crystal	space group	method	remark	result
Mg2Si2PSb3	No. 5	r2SCAN	doubtful	average electronic part of the relative permittivity 10.49; isotropically averaged refractive index n(λ → ∞) 3.240
MgCdZn2Te4	No. 115	PBEsol	doubtful	average electronic part of the relative permittivity 8.034; average lattice thermal conductivity at 300 K 6.038 W/(m·K); in-plane (⊥ c) lattice thermal conductivity at 300 K 6.693 W/(m·K); lattice thermal conductivity κL along c at 300 K 4.728 W/(m·K); average lattice thermal conductivity of the isotopically pure crystal at 300 K 6.187 W/(m·K); isotropically averaged refractive index n(λ → ∞) 2.834
Rb2ZrCl2I4	C2/m	PBEsol	-	average electronic part of the relative permittivity 4.239; isotropically averaged refractive index n(λ → ∞) 2.059
LiYLuF7	Amm2	AK13	-	average electronic part of the relative permittivity 1.908; isotropically averaged refractive index n(λ → ∞) 1.381